{"formula": "ordered RuGe₀.₇₅Si₀.₂₅", "sg": "#146", "case": "+2% biaxial strain in the (11-20) plane", "xc": "PBE", "V/N [Å³/atom]": 14.7}